PBEsol run on Al5 As1 In2 Sb6 (P1, No. 1), lead incorporated on the aluminum sublattice (site 4 of 5), 1 in 10 (remark: doubtful) finished: energy of substitution = 1.08 eV
LDA run on S4 Se2 Sn2 Ti1 (Cm, No. 8), 2D sheet, 2 layers finished: cleavage energy = 0.23 J/m^2
HSE06@PBE run on Zr3PtSeS7, sheet finished: IP = 6.70 eV
PBEsol run on hexagonal cadmium telluride, (10-10) surface plane, 15.9 Å film finished: IP = 5.25 eV [expt.: CdTe (phase not stated): ionisation energy = 5.78 eV (photothreshold)]